{"formula": "TaMoSe4", "sg": "P-6m2, no. 187", "case": "neutral H_i, supercell size: 24 atoms, reference: pure elements", "xc": "rev-vdW-DF2", "formation energy [eV]": -0.73}
{"formula": "WMo3Te8", "sg": "Imm2", "case": "neutral Te vacancy (site 3 of 4), 24-atom cell, from the pure elements", "xc": "optB88-vdW", "remark": "doubtful: it includes the strain energy of another functional's geometry", "formation energy [eV]": 2.81}
{"formula": "SiGe2N4", "sg": "P21/m", "case": "neutral N vacancy (site 4 of 4), 28-atom cell, from the pure elements", "xc": "DFT (PBE)", "remark": "doubtful: it includes the strain energy of another functional's geometry", "formation energy [eV]": 2.28}
{"formula": "Zr2CS MAX phase", "case": "neutral Vac_Zr, supercell size: 32 atoms, reference: pure elements", "xc": "MACE-MPA-0 (machine-learned potential)", "formation energy [eV]": 3.87}
{"formula": "cubic ReO3", "case": "neutral Vac_Re, 32-atom supercell, Re-rich conditions", "xc": "DFT-LDA", "remark": "doubtful: it includes the strain energy of another functional's geometry", "formation energy [eV]": 12.88}
{"formula": "GeSi5N8", "sg": "Pm, no. 6", "case": "neutral Vac_Si (site 3 of 5), supercell size: 28 atoms, reference: pure elements", "xc": "DFT (PBE)", "formation energy [eV]": 11.30}
{"formula": "SnSb2Te4", "case": "neutral Te-on-Sn antisite in a sheet, 28-atom cell, from the pure elements", "xc": "PET-MAD-S 1.6 (machine-learned potential)", "formation energy [eV]": 1.27}
{"formula": "zinc-blende GaBi", "sg": "F-43m", "case": "neutral Cu interstitial, 32-atom cell, Ga-rich", "xc": "PBE+D3", "remark": "doubtful: it includes the strain energy of another functional's geometry", "formation energy [eV]": 1.11}
{"formula": "WMoSe3Te", "sg": "P3m1, no. 156", "case": "neutral Vac_Te, supercell size: 24 atoms, reference: pure elements", "xc": "DFT-LDA", "remark": "doubtful: it includes the strain energy of another functional's geometry", "formation energy [eV]": 2.41}
{"formula": "CdInGaO4", "sg": "Imma, no. 74", "case": "neutral Vac_In, supercell size: 28 atoms, reference: pure elements", "xc": "MACE-MPA-0 (machine-learned potential)", "formation energy [eV]": 8.16}
{"formula": "GaBP2", "sg": "R3m, no. 160", "case": "neutral P_B, supercell size: 28 atoms, reference: pure elements", "xc": "DFT (PBEsol)", "formation energy [eV]": 1.28}
{"formula": "Cd8S4Se3Te", "sg": "Pm", "case": "neutral Se vacancy (site 1 of 3), 32-atom cell, from the pure elements", "xc": "DFT (PBE)", "formation energy [eV]": 2.80}
{"formula": "PbWO4", "sg": "C2/c, no. 15", "case": "neutral O_i, supercell size: 24 atoms, reference: pure elements", "xc": "DFT (PBEsol)", "remark": "doubtful: it includes the strain energy of another functional's geometry", "formation energy [eV]": 1.61}
{"formula": "In3PAsSb", "sg": "Cm", "case": "neutral In vacancy (next to 2 As, 1 P and 1 Sb), 36-atom cell, from the pure elements", "xc": "DFT (r2SCAN)", "remark": "doubtful: it includes the strain energy of another functional's geometry", "formation energy [eV]": 3.39}
{"formula": "In2GaAl2P5", "sg": "Cm, no. 8", "case": "neutral Vac_P (site 1 of 5), supercell size: 30 atoms, reference: pure elements", "xc": "PET-OMat-S (machine-learned potential)", "formation energy [eV]": 1.97}
{"formula": "InAl5As6", "sg": "P-3m1, no. 164", "case": "neutral Vac_As (site 3 of 3), supercell size: 36 atoms, reference: pure elements", "xc": "DFT (PBE)", "formation energy [eV]": 1.31}